Calculated properties

According to r2SCAN+rVV10, C28H32B2N8O2S4U in P-1 has an electrons per atom (filled shells, N 2p) of 3.3, a band centre from the valence band top (filled shells, N 2p) of -6.07 eV, an electrons per atom (filled shells, H 1s) of 0.7, a band centre from the valence band top (filled shells, H 1s) of -5.92 eV, an electrons per atom (filled shells, U 6d) of 2.0 and a band centre from the valence band top (filled shells, U 6d) of -3.68 eV.